Computed values

| compound | space group | system | theory | remark | result |
|---|---|---|---|---|---|
| Cl at the Σ11 (332)[1-10] symmetric tilt grain boundary in bcc Mo | - | interstitial, 1.07 solute atoms per nm² | r2SCAN + Landauer transport | this method missed its lab check on pure metals' clean boundaries; may not be converged | specific resistance added to the clean boundary's -0.001 fΩ m²; specific resistance 0.913 fΩ m²; mean electron reflection probability 52.4 %; Landauer conductance per area 0.5733 ×10¹⁵ S/m² |
| InGaZnO4 with an amorphous structure | - | Ga atom (bonded to 5 O; to 6 O without the defect; 3.49 Å from the defect) at interstitial H (charge -1; as a hydroxyl; nearest metals Ga at 2.5 Å, In at 2.7 Å, In at 2.9 Å, In at 2.9 Å and Zn at 3.0 Å) | r2SCAN | not checked against measurements; a learned potential made the glass; it may ionize in a larger cell; metals trap two of the electrons, and in HSE06 such forms are almost never as stable as charge +1; includes a lasting rearrangement of the glass; without the cell's charged background, about 0.2 eV higher per unit of positive charge; with the core hole its sign may differ | initial-state Ga 1s binding-energy shift (relative to its element's mean in the defect-free film) 0.01 eV; initial-state Ga 1s binding-energy shift (relative to the same atom without the defect) 0.28 eV |
| bare Au(111) | - | ordered monolayer of the phosphonic acid C12H27O3P (R-PO(OH)2 → RPO3H* + ½ H2, R = dodecyl), 3.43 molecules per nm², 1 per cell | r2SCAN+rVV10 on rev-vdW-DF2 geometries | not checked against measurements; without the herringbone reconstruction | reaction energy per molecule (from the uncoated surface and the gas, negative if favourable) -1.47 eV; work function of the uncoated surface 5.26 eV |
| pre-reaction complex of the gas-phase oxidative addition RhCl(PF3)2 + CH3CH2I → Rh(C2H5)ClI(PF3)2 | - | S = 0 | PBE0-D3(BJ)//ωB97X-D3(BJ) | not checked against measurements | enthalpy at 298 K relative to the separated reactants -106.0 kJ/mol |
| SiMe3Cl adsorbed on α-cristobalite SiO2(101) with 4.9 Si-CH3 per nm² | - | coverage 0.61 per nm², intact | ωB97M-V//r2SCAN+rVV10 | not checked against measurements | adsorption energy (negative if bound) -0.36 eV |
| MgO | Fm-3m | Co on Mg's site, neutral, 3 unpaired electrons, 1e20 defects/cm³ | HSE06 (partly with r2SCAN force constants) + T-matrix and Boltzmann transport | the same calculation in r2SCAN missed its lab check; leaves out scattering by the defect's spin or reorientation | mean phonon-defect scattering rate (2 THz) 0.27 ns⁻¹; mean phonon-defect scattering rate (3 THz) 2.0 ns⁻¹; mean phonon-defect scattering rate (4 THz) 12 ns⁻¹; mean phonon-defect scattering rate (6 THz) 130 ns⁻¹; mean phonon-defect scattering rate (8 THz) 47 ns⁻¹; mean phonon-defect scattering rate (12 THz) 43 ns⁻¹ |
| a-SiCN:H with 39 at.% H (modeled as Si36N22C28H54) | - | one He atom, most favorable site in one cell, center to nearest glass atom 2.45 Å before insertion, shortest contact after insertion 2.53 Å for He–H, no thermal motion | r2SCAN+rVV10 | the glass is a bond-switching model | Bader charge of He -0.01 e; largest displacement of an atom of the glass 0.11 Å; strain energy of the glass 0.00 eV |
| unsupported 5-cation-layer ZrO2 (-111) slab cleaved from the monoclinic P21/c phase | - | double-sided HF adsorption, 1 per side per 44 Å² cell | one-shot HSE06 on r2SCAN+rVV10 orbitals and geometries | not checked against measurements; sensitive to the arrangement of H; the k-mesh can miss a band edge | electron affinity (from the bulk band edge, mean of both faces) 2.17 eV |
| bare RuAl (110) substrate | - | Ru atom (bonded to 7 C, and to 2 Al of the surface) of intact adsorbed tricarbonyl(2,3-dimethylbutadiene)ruthenium, at a coverage of 1.00/nm² | r2SCAN+rVV10 | at best metastable, as a reacted form is lower | shortest bond length Ru-C 2.05 Å; longest bond length Ru-C 2.28 Å; shortest bond length Ru-Al (to the surface) 2.62 Å; longest bond length Ru-Al (to the surface) 2.64 Å; height above the adsorbate-free surface's top heavy atom 2.1 Å |
| polar orthorhombic (Pca21) ZrO2 with Ge on 3.12% of the cation sites | - | stress-free, one quasi-random Zr31GeO64 cell, single domain, axis 1 the long one and 3 along the polarization as counted from fluorite | LDA | not checked against measurements | elastic constant C11 379 GPa; elastic constant C22 386 GPa; elastic constant C33 377 GPa; elastic constant C23 133 GPa; elastic constant C13 123 GPa; elastic constant C12 154 GPa |
| Au at an Ta site in a-Ta2N | - | averaged over sites | PBEsol on r2SCAN geometries | not checked against measurements; a learned potential made the glass; some hops differ from the host atom's; only 1 site gave a value; sites were chosen for an easy hop of the host's atom | binding energy to a neighbouring Ta vacancy (positive if they attract) 0.50 eV; activation energy of the vacancy hop relative to Ta's own (barrier difference less binding) -0.78 eV |
| gas-phase reaction CuCl(CO) → CuCl + CO | - | - | PBE0-D3(BJ) | - | Cu-C distance to the leaving ligand in the reactant 1.782 Å; total Wiberg-Mayer bond order to the leaving ligand 0.65; relaxed force constant of the bond that breaks 256 N/m; Bader charge on the leaving ligand in the reactant -0.02 e; electronic dissociation energy to unrelaxed fragments 182 kJ/mol |
| insertion reaction Ti(CH3)Cl3 + SiH2 → Ti(SiH2CH3)Cl3 in the gas phase | - | - | ωB97M-V//ωB97X-D3(BJ) | this method missed its lab check on transition metals' reaction enthalpies | reaction enthalpy at 298 K -225.2 kJ/mol; Gibbs energy of reaction at 100 °C and 1 bar -169.1 kJ/mol; Gibbs energy of reaction at 200 °C and 1 bar -152.8 kJ/mol; Gibbs energy of reaction at 300 °C and 1 bar -136.4 kJ/mol; Gibbs energy of reaction at 400 °C and 1 bar -119.9 kJ/mol |
| gaseous SiMe2(SiH3) | - | name: dimethyl(silyl)silicon | ωB97M-V//ωB97X-D3(BJ) | - | change in the cation's energy on relaxing from the neutral's geometry -0.82 eV; change in the anion's energy on relaxing from the neutral's geometry -0.63 eV |
| dissociative ionization of gaseous AlClBr into AlBr + Cl⁺ + 2 e⁻ by electron impact | - | - | r2SCAN-D4//ωB97X-D3(BJ) | not checked against measurements | thermochemical threshold energy at 0 K 16.38 eV |
| OH-terminated amorphous Al2O3 (7.2 OH nm⁻²) | - | P atom (bonded to 3 H, and to Al of the surface) of intact adsorbed PH3, at a coverage of 0.90/nm² | r2SCAN on r2SCAN+rVV10 geometries | one small patch, and a learned potential made the glass; the surface is metastable, as it has a lower form | Bader charge of P (ground state) 1.42 e; Bader charge of P (with the core hole, counting its charge) 0.29 e; adsorbate's gain of Bader electrons with the core hole (which overstates the charge transfer) 0.14 |
| gas-phase reaction TaEt4 → TaEt3 + Et | - | - | ωB97M(2)//PBE0-D3(BJ) | a ground state's spin is unsure | bond dissociation enthalpy at 298 K 272.3 kJ/mol |
| excess Ru atom dissolved in porous OSG (SiCOH) at two methyl groups per three Si | - | net charge 0, mean of per-cell minimum-energy sites | DD-PBE0 on r2SCAN geometries | not checked against measurements; the glass is a bond-switching model | solution energy (against a free Ru atom) -0.06 eV |
| gas-phase dissociation Al(OEt)3 → Al(OEt)2 + OEt | - | - | r2SCAN-D4//ωB97X-D3(BJ) | not checked against measurements; a structure keeps a stray imaginary mode | bond dissociation energy at 0 K 4.58 eV |
| ordered In0.125Al0.875N | Cm | Ni on the Al site (NiAl), ordered alloy, Wyckoff position 2a, coordinated by 4 N at an average distance of 1.91 Å | HSE06 | less sure for a partly filled d or f shell; a charge may not be stable; the host's gap may be too narrow; this method missed its lab check | transition level above valence band (-1/-2) 4.37 eV; transition level below conduction band (-1/-2) 0.18 eV |
| W | Im-3m | solute Cu atoms | r2SCAN | this method missed its lab check on differences between solutes | equilibrium activation energy of diffusion by vacancies, from its most stable site 5.30 eV |
| protonolysis reaction SiF4(g) + HCl(g) → SiClF3(g) + HF(g) | - | - | ωB97X-D3(BJ) | - | reaction entropy at 298 K and 1 bar 10.5 J/(mol K); zero-point contribution to the reaction enthalpy 3.1 kJ/mol |
| ScSi | Cmcm | (1 3 0) surface, outer planes as cut: Si/Si/Sc/Sc at depths of 0.0/1.3/1.7/2.1 Å, axes: 4.0 × 9.9 × 3.7 Å | RPBE//rev-vdW-DF2 | not checked against measurements | surface energy (at mid-range chemical potentials) 2.23 J/m² |
| amorphous-phase Si4O5N2 | - | one Kr atom, single-cell bottleneck in a ring containing 7 silicon, 3 nitrogen and 4 oxygen atoms, center-to-nearest-atom distance 2.1 Å in the pristine glass, closest approach 2.56 Å between Kr and O | transition-state theory on r2SCAN+rVV10 | not checked against measurements; a learned potential made the glass; uncertain by an order of magnitude or more; a real film may be far more permeable | log10 of the permeability in mol/(m s Pa) (that cell's, dilute gas, 25 °C) -74.0; log10 of the permeability in mol/(m s Pa) (that cell's, dilute gas, 200 °C) -52.1; log10 of the permeability in mol/(m s Pa) (that cell's, dilute gas, 400 °C) -40.9; log10 of the permeability in mol/(m s Pa) (that cell's, dilute gas, 900 °C) -29.6 |
| bare Rh(111) | - | reaction F* + H* → HF (ligand's removal by adsorbed hydrogen; following HF → F* + H*), 0.99 nm² cell | rev-vdW-DF2//r2SCAN+rVV10 | not checked against measurements; its electronic state is in doubt; r2SCAN+rVV10's magnetism here may be an artefact | reaction energy (to the separated products) 0.37 eV; reaction energy (to the adsorbed products, before desorption) 0.21 eV; desorption energy of the gaseous product 0.17 eV |
| wurtzite BeO | - | Si on the O site (SiO) | G₀W₀@r2SCAN + r2SCAN relaxation energies | not converged with the cell's size; an unsure finite-size correction; the host's gap may be too narrow; not checked against measurements | transition level above valence band (+6/+4) 2.62 eV |
| the aqueous conversion of [ZrCl(H2O)7]³⁺ (dodecahedral, singlet) to [ZrCl(H2O)8]³⁺ (tricapped trigonal prismatic, singlet) | - | balanced by liquid water | ωB97M-V/SMD//B3LYP-D4 with no outer waters | not checked against measurements | standard Gibbs energy change at 25 °C 21.2 kJ/mol |
| Zn/Hf co-substituted wurtzite AlN with cation-site fractions of 16.7% Zn and 16.7% Hf | - | (0001) film, +1% biaxial strain, one Al32Zn8Hf8N48 SQS, single-domain | r2SCAN+rVV10 | not checked against measurements | piezoelectric constant e33 2.40 C/m²; piezoelectric constant e31 -0.61 C/m²; piezoelectric constant e15 -0.23 C/m²; piezoelectric constant e31,f of a clamped film -1.82 C/m² |
| gas-phase EI fragmentation Mo(OAc)2 + e⁻ → [OAc]⁺ (rearrangement ion) + Mo(OAc) + 2e⁻ | - | - | r2SCAN-D4//ωB97X-D3(BJ) | not checked against measurements | thermochemical threshold energy at 0 K 13.11 eV |
| a free-standing (100) film of 6 cation layers cut from polar orthorhombic (Pca21) Hf0.5Zr0.5O2 | - | polar axis c, Hf and Zr in alternate planes, 1×2 cell, bare, doped with 2 Gd for Hf and 1 O vacancy per 51 Å² cell, dopants in the second cation layer at the face with the lower vacuum level before doping | r2SCAN+rVV10 | not checked against measurements; the doped film is only metastable | mean effective coordination number of Gd 5.95; mean bond length of Gd 2.262 Å; mean Bader charge of Gd 2.08 e; shortest distance from Gd to Gd 3.66 Å; shortest distance from Gd to O vacancy 1.97 Å; mean change in the bond vectors far from the dopants 0.02 Å |
| Si-terminated IrSi(011) slab with one Pt atom substituted for Si in its uppermost atomic plane | - | axis convention b < a < c | rev-vdW-DF2 | - | height of Pt above the clean surface's top atoms 0.37 Å; displacement of Pt from the lattice site 0.44 Å; distance from Pt to the nearest Si 2.52 Å; distance from Pt to the nearest Ir 2.59 Å; Bader charge of Pt -0.33 e; largest displacement of a host atom 0.21 Å |
| isolated system of one neutral yttrium atom and one neutral osmium atom | - | lowest-energy state found, with respect to the isolated atoms | scalar-relativistic MP2 | not checked against measurements; lacks spin-orbit coupling, which matters here; less sure, as one determinant describes the pair poorly | interaction energy (2 Å apart) -4.088 eV |